{"compound": "N on O's site in a stack of amorphous HfO2 and amorphous SiO2 between TiN(001) electrodes with 1.7 more O per nm²", "system": "2.1 Å from the outermost electrode plane at interface 2 (with a-SiO2), site bonded to 1 Si and 1 Ti, 8.6×10¹³ cm⁻²", "method": "HSE06", "remark": "one site in one model; only its sign was checked against measurements", "shift of the metal/oxide barrier for electrons (positive toward higher effective work function) [eV]": 0.12}
{"compound": "gaseous Mg(SH)", "system": "name: (sulfanyl)magnesium", "method": "binary-encounter-Bethe (BEB) theory on Hartree-Fock orbitals with an ωB97M-V threshold", "remark": "not checked against measurements", "total cross section for ionization by electron impact at 8 eV [Å²]": 0.242, "total cross section for ionization by electron impact at 10 eV [Å²]": 0.944, "total cross section for ionization by electron impact at 12 eV [Å²]": 2.04, "total cross section for ionization by electron impact at 15 eV [Å²]": 3.62, "total cross section for ionization by electron impact at 20 eV [Å²]": 5.59, "total cross section for ionization by electron impact at 30 eV [Å²]": 7.44}
{"compound": "gas-phase reaction SeCl(NMe2) → SeCl + NMe2", "method": "ωB97M-V//PBE0-D3(BJ)", "remark": "not checked against measurements", "enthalpy of bond dissociation at 298 K [kJ/mol]": 225.2, "free energy change ΔG for the reaction at 298 K, 1 bar [kJ/mol]": 175, "free energy change ΔG for the reaction at 500 K, 1 bar [kJ/mol]": 141, "free energy change ΔG for the reaction at 700 K, 1 bar [kJ/mol]": 107}
{"compound": "a-Ta2O5 with a surface OH coverage of 4.7 per nm²", "system": "reaction [C2H5O]* + Hf(NMe2)4 → NMe2* + [C2H5O]Hf(NMe2)3 (Hf(NMe2)4 = tetrakis(dimethylamido)hafnium) at a full inhibitor layer of ethanol (bound by EtOH + OH* → C2H5O* + H2O; 4.7 per nm²), less one molecule per cell,, cell footprint 1.27 nm², gas pressure set to 10 Pa", "method": "transition-state theory on optB88-vdW//r2SCAN+rVV10", "remark": "not checked against measurements; in the adsorbed product the ligand only bridges to the surface; no saddle was found; one patch of a glass that a learned potential made; the products lie above the transition state; the slab has a lower form; with estimated vibrations", "base-10 logarithm of the per-site net rate in s⁻¹ at 150 °C, assuming no competing reactions": 3.6, "base-10 logarithm of the per-site net rate in s⁻¹ at 250 °C, assuming no competing reactions": 4.0, "base-10 logarithm of the per-site net rate in s⁻¹ at 350 °C, assuming no competing reactions": 3.9}
{"compound": "lone W adatom on the Al-alloyed Ta(110) surface, with Al in 25% of top-layer sites", "method": "transition-state theory on RPBE with r2SCAN+rVV10's prefactor", "remark": "not checked against measurements; the added element's arrangement is assumed; the prefactor is assumed, and may be tenfold off", "exchange rate per path with a surface atom at 25 °C [s⁻¹]": 4.1e-12, "exchange rate per path with a surface atom at 100 °C [s⁻¹]": 2.7e-07, "exchange rate per path with a surface atom at 250 °C [s⁻¹]": 0.083, "exchange rate per path with a surface atom at 400 °C [s⁻¹]": 92}
{"compound": "(101) surface of α-cristobalite SiO2 with a single-silanol density of 4.9 nm⁻²", "system": "etch step (*O)3SiBr + HF(g) → (*O)3SiF + HBr(g) (HF replacing Br), simulation cell of 1.63 nm²", "method": "HSE06-D3(BJ)//r2SCAN+rVV10 with a CCSD(T) cluster correction", "remark": "not checked against measurements", "E_ads of the reactant (negative if bound) [eV]": -0.50, "energy of the separated products relative to the separated reactants [eV]": -0.56, "reaction energy from separated reactants to adsorbed products [eV]": -0.86, "E_des of the gaseous product [eV]": 0.30}
{"compound": "a single Ru adatom on Cu(111) with In in a quarter of its top layer", "method": "transition-state theory on r2SCAN+rVV10", "remark": "not checked against measurements; functionals disagree on its spin; the added element's arrangement is assumed; the prefactor is assumed, and may be tenfold off", "exchange rate per path with a surface atom at 25 °C [s⁻¹]": 0.00037, "exchange rate per path with a surface atom at 100 °C [s⁻¹]": 0.56, "exchange rate per path with a surface atom at 250 °C [s⁻¹]": 2400, "exchange rate per path with a surface atom at 400 °C [s⁻¹]": 240000}
{"compound": "hydroxyl-covered monoclinic HfO2(-111) with OH densities of 2.3 nm⁻² (terminal) and 2.3 nm⁻² (bridging)", "system": "O atom (bonded to C, and to Hf of the surface) of intact adsorbed butanal, surface coverage 0.76 nm⁻²", "method": "r2SCAN on r2SCAN+rVV10 geometries", "remark": "a bond of the surface opens", "Bader atomic charge q(O) in the electronic ground state [e]": -1.25, "Q_Bader of O (final state, incl. core-hole charge) [e]": -0.72, "Bader electrons gained by the adsorbate upon core-hole creation (overestimates the charge transfer)": 0.33}